Computed values

MACE-MPA-0 (machine-learned potential) run on SrPbMgO2ICl [Cm] finished: lowest optical phonon frequency at Γ (imaginary shown as negative) = 46.42 cm-1
DFT-HSE06 run on γ-P3N5, at 4 GPa finished: computed E_gap = 4.25 eV; vs measured: P3N5 (amorphous): optical gap 5.1 eV (film, approximate value)
DFT-PBEsol run on SrCaMgPAs [Cmc21] (remark: doubtful) finished: static k value = 16.0
DFT-r2SCAN run on Cd2HgSeTe2 [Cm] finished: lowest optical phonon frequency at Γ (imaginary shown as negative) = 25.37 cm-1, average lattice thermal conductivity at room temperature = 1.403 W/mK, lattice thermal conductivity (κxx + κyy + κzz)/3 at room temperature with one isotope per element = 1.408 W/mK